Computed values

## Am2Ge (P-62m)
r²SCAN results
Bader volume averaged over Am sites: 25.7 Å^3
Bader volume averaged over Ge sites: 30.3 Å^3

## Pt3AgB (P-6m2)
r²SCAN results
Bader volume averaged over Pt sites: 17.3 Å^3
Bader volume averaged over Ag sites: 15.6 Å^3
Bader volume averaged over B sites: 5.4 Å^3

## HgTcO4F (C2/m, #12)
r2SCAN+rVV10 results
Bader volume averaged over Hg sites: 18.8 Å^3
Bader volume averaged over Tc sites: 11.1 Å^3
Bader volume averaged over O sites: 16.8 Å^3
Bader volume averaged over F sites: 16.7 Å^3

## K2MnIn2O6 (C2/m, #12)
r2SCAN+U results
Bader volume averaged over K sites: 18.7 Å^3
Bader volume averaged over Mn sites: 7.0 Å^3
Bader volume averaged over In sites: 12.1 Å^3
Bader volume averaged over O sites: 14.7 Å^3

## Sr8Al3 (P-1, #2)
r²SCAN results
Bader volume averaged over Sr sites: 27.4 Å^3
Bader volume averaged over Al sites: 71.7 Å^3

## SrFeF5 (P21/c)
r2SCAN+U results
Bader volume averaged over Sr sites: 17.0 Å^3
Bader volume averaged over Fe sites: 7.3 Å^3
Bader volume averaged over F sites: 16.7 Å^3

## K4Br2ClF (Imma)
r2SCAN+rVV10 results
Bader volume averaged over K sites: 21.4 Å^3
Bader volume averaged over Br sites: 44.6 Å^3
Bader volume averaged over Cl sites: 36.7 Å^3
Bader volume averaged over F sites: 23.1 Å^3

## Li2ZnI3Br (Pmn2_1, #31)
r2SCAN+rVV10 results
Bader volume averaged over Li sites: 4.0 Å^3
Bader volume averaged over Zn sites: 15.1 Å^3
Bader volume averaged over I sites: 53.0 Å^3
Bader volume averaged over Br sites: 42.9 Å^3

## C13H18O3 (P2_1, #4)
r2SCAN+rVV10 results
Bader volume averaged over C sites: 9.1 Å^3
Bader volume averaged over H sites: 6.3 Å^3
Bader volume averaged over O sites: 14.0 Å^3

## Sc6CrBi2 (P-62m, #189)
r²SCAN results
Bader volume averaged over Sc sites: 15.0 Å^3
Bader volume averaged over Cr sites: 39.9 Å^3
Bader volume averaged over Bi sites: 42.4 Å^3

## Ca2Ir2ZnGa3 (Cm, #8)
r²SCAN results
Bader volume averaged over Ca sites: 13.8 Å^3
Bader volume averaged over Ir sites: 26.2 Å^3
Bader volume averaged over Zn sites: 18.0 Å^3
Bader volume averaged over Ga sites: 18.7 Å^3

## PbInNpCl6 (P-31c, #163)
r2SCAN+U results
Bader volume averaged over Pb sites: 24.7 Å^3
Bader volume averaged over In sites: 33.6 Å^3
Bader volume averaged over Np sites: 21.4 Å^3
Bader volume averaged over Cl sites: 36.7 Å^3

## TlBr3 (C2/m)
r2SCAN+rVV10 results
Bader volume averaged over Tl sites: 19.3 Å^3
Bader volume averaged over Br sites: 36.3 Å^3

## Y5Ir4Cu (P4/mmm, #123)
r²SCAN results
Bader volume averaged over Y sites: 14.2 Å^3
Bader volume averaged over Ir sites: 26.8 Å^3
Bader volume averaged over Cu sites: 23.6 Å^3

## Y2Pd5Cu (Pbam, #55)
r²SCAN results
Bader volume averaged over Y sites: 13.2 Å^3
Bader volume averaged over Pd sites: 18.8 Å^3
Bader volume averaged over Cu sites: 14.3 Å^3

## NaBS2 (sodium metathioborate) (R-3c, #167)
r²SCAN results
Bader volume averaged over Na sites: 10.3 Å^3
Bader volume averaged over B sites: 4.2 Å^3
Bader volume averaged over S sites: 33.7 Å^3